atomically adsorbed hydrogen on Br-covered Mo$_3$Si(110) (Si-terminated, initial Br coverage 7.4 per nm²), lateral cell area: 1.35 nm²
functional: rev-vdW-DF2
remark: this method missed its lab check on clean surfaces
formation energy E$_f$ with respect to gaseous H$_2$: -0.15 eV
adsorption energy difference from the bare surface (positive if weaker): -0.06 eV

gaseous OsBr3, name: osmium tribromide
functional: ωB97M-V//ωB97X-D3(BJ)
E(cation//cation) − E(cation//neutral): -0.42 eV
ΔE for anion relaxation from the neutral equilibrium structure: -0.45 eV